compound, space group, method, result
Ta2TiCN2, No. 38, rev-vdW-DF2, volume 11 Å³/atom
FeAlF5, No. 71, PBE+U, net magnetic moment 0.6 μB/atom